## H interstitial near where Al$_{2}$O$_{3}$ meets the (0001) face of Al$_{0.25}$Ga$_{0.75}$N, Ga-face (0001) Al$_{0.25}$Ga$_{0.75}$N against a-Al$_{2}$O$_{3}$, interface 1, 3.8 Å into the amorphous side, neighbours 1 O (charge +1) or 2 Al (charge -1)
HISS results
remark: one site in one model; its depth differs with its charge; the same calculation in HSE06 missed its lab check
Fermi level position above the Al$_{0.25}$Ga$_{0.75}$N VBM where the stable charge state changes between +1 and -1: 3.47 eV

## an N vacancy near the interface of Si3N4 on the polar faces of Al0.25Ga0.75N, 1.2 Å into the amorphous Si3N4 from interface 1, the metal face, (0001), of Al0.25Ga0.75N against Si3N4, at a site bonded to 1 Ga + 2 Si
TASK results
remark: one site in one model; the same calculation in HSE06 missed its lab check
Fermi level position above the Al$_{0.25}$Ga$_{0.75}$N VBM where the stable charge state changes between +1 and 0: 2.59 eV